{"formula": "CdHgSTe", "sg": "R3m", "case": "neutral Hg vacancy defect (Vac_{Hg}), 28-atom cell, from the pure elements", "xc": "DFT (PBEsol)", "defect formation enthalpy ΔH_f [eV]": 1.95}
{"formula": "Cd6SSe5", "sg": "R3", "case": "neutral Se vacancy defect (Vac_{Se}) (site 2 of 3), 24-atom cell, from the pure elements", "xc": "SevenNet-l3i5+D3(BJ) (machine-learned potential)", "defect formation enthalpy ΔH_f [eV]": 2.74}
{"formula": "alpha-cristobalite SiO2", "sg": "P41212", "case": "neutral O interstitial, 24-atom cell, O-rich", "xc": "PBE+D3(BJ)", "remark": "doubtful: it includes the strain energy of another functional's geometry", "defect formation enthalpy ΔH_f [eV]": 1.77}
{"formula": "In4AlPAs4", "sg": "Cm", "case": "neutral Al antisite on the In site (Al_{In}) (site 2 of 4), 30-atom cell, from the pure elements", "xc": "PET-MAD-S 1.6 (machine-learned potential)", "defect formation enthalpy ΔH_f [eV]": -0.44}
{"formula": "BiSb3Te6", "case": "neutral Te vacancy defect (Vac_{Te}) (site 6 of 6) in a sheet, 20-atom cell, from the pure elements", "xc": "SCAN", "remark": "doubtful: it includes the strain energy of another functional's geometry", "defect formation enthalpy ΔH_f [eV]": 1.32}
{"formula": "RbBe2BO3F2", "sg": "R32", "case": "neutral F vacancy defect (Vac_{F}), 36-atom cell, from the pure elements", "xc": "AM05", "remark": "doubtful: it includes the strain energy of another functional's geometry", "defect formation enthalpy ΔH_f [eV]": 6.64}
{"formula": "Zn4SSe2Te", "sg": "P3m1", "case": "neutral Te vacancy defect (Vac_{Te}), 32-atom cell, from the pure elements", "xc": "PET-MAD-S 1.6+D3(BJ) (machine-learned potential)", "defect formation enthalpy ΔH_f [eV]": 2.93}
{"formula": "GeSi5N8", "sg": "I-4", "case": "neutral Ge antisite on the Si site (Ge_{Si}) (site 2 of 2), 28-atom cell, from the pure elements", "xc": "RPBE", "remark": "doubtful: it includes the strain energy of another functional's geometry", "defect formation enthalpy ΔH_f [eV]": 2.75}
{"formula": "InGaPAs", "sg": "P3m1", "case": "neutral In vacancy defect (Vac_{In}) (next to 4 As), 32-atom cell, from the pure elements", "xc": "DFT (PBE)", "remark": "doubtful: it includes the strain energy of another functional's geometry", "defect formation enthalpy ΔH_f [eV]": 1.50}
{"formula": "BaBrI", "case": "neutral I vacancy defect (Vac_{I}) in a sheet, 36-atom cell, from the pure elements", "xc": "SevenNet-l3i5 (machine-learned potential)", "defect formation enthalpy ΔH_f [eV]": 1.76}
{"formula": "SnSi2O6", "sg": "C2", "case": "neutral O vacancy defect (Vac_{O}) (site 2 of 3), 36-atom cell, from the pure elements", "xc": "PBE+D3", "defect formation enthalpy ΔH_f [eV]": 5.05}
{"formula": "Hg2Zn2S3Se", "sg": "P3m1", "case": "neutral Hg vacancy defect (Vac_{Hg}) (next to 1 S and 3 Se), 32-atom cell, from the pure elements", "xc": "DFT (PBE)", "remark": "doubtful: it includes the strain energy of another functional's geometry", "defect formation enthalpy ΔH_f [eV]": 0.47}
{"formula": "In3AsSb2", "sg": "P3m1", "case": "neutral Sb vacancy defect (Vac_{Sb}) (site 2 of 2), 24-atom cell, from the pure elements", "xc": "DFT (PBEsol)", "defect formation enthalpy ΔH_f [eV]": 2.05}
{"formula": "HfWN2 (hafnium tungsten nitride)", "sg": "P-6m2", "case": "neutral B interstitial defect (B_{i}), 32-atom cell, from the pure elements", "xc": "SevenNet-0 (machine-learned potential)", "defect formation enthalpy ΔH_f [eV]": -2.19}
{"formula": "D03 Cu3Al", "case": "neutral Al antisite on the Cu site (Al_{Cu}) (next to 8 Cu), 32-atom cell, Al-rich", "xc": "DFT (PBEsol)", "remark": "doubtful: it includes the strain energy of another functional's geometry", "defect formation enthalpy ΔH_f [eV]": -0.61}
{"formula": "GaAl3O6 (gallium aluminum oxide)", "sg": "R3", "case": "neutral O vacancy defect (Vac_{O}) (site 1 of 2), 40-atom cell, from the pure elements", "xc": "DFT (PBE)", "defect formation enthalpy ΔH_f [eV]": 6.42}